DFT results

At the HSE06 level, a (010)-oriented film of CuP4 (thickness ≈ 7 Å) shows an electron work function of 5.29 eV.

At the WC level, a (100)-oriented film of Pt3Ni (~8 Å thick, outermost Ni replaced by V) shows an electron work function of 5.29 eV.

At the r²SCAN level, the (100) surface of ScCoNiGe2 (I-4m2) (7.6 Å film) (remark: doubtful) shows an electron work function of 4.16 eV.

At the r²SCAN level, a (0001)-oriented surface of Co3Al4 (R-3m) (6.4 Å thin film) shows an electron work function of 4.41 eV.

According to TM, a (001)-oriented surface of TaVB3 (Cmcm) (9.1 Å thin film) has an electron work function of 4.62 eV.

According to N12, a (10-10)-oriented surface of Sc3Ru2IrAl3 (P-62m) (17.6 Å thin film) has an electron work function of 3.05 eV.

According to r²SCAN, a (11-20)-oriented surface of MoMnGaC (P-3m1) (4.4 Å thin film) has an electron work function of 4.07 eV.

At the SG4 level, the (110) surface of HfZr4C5 (I4/mmm) (9.3 Å film) shows an electron work function of 3.87 eV.

At the HSE06 level, a (010)-oriented surface of LiSbS (P21/m) (19.6 Å thin film) (remark: doubtful) shows an electron work function of 4.34 eV.

According to GGA-PBEsol, a (010)-oriented surface of Ta5Mo (Cmmm) (6.9 Å thin film) has an electron work function of 4.89 eV.

At the r2SCAN+SOC level, the (110) surface of Hf3P (I-4) (15.0 Å film) shows an electron work function of 3.34 eV.

In the lab, Se (gray, P3121) shows a work function of 5.9 eV (listed as electronic, not thermal, work function). According to LDA, a (111)-oriented surface of Se (selenium) (Pm-3m) (12.9 Å thin film) has an electron work function of 5.18 eV.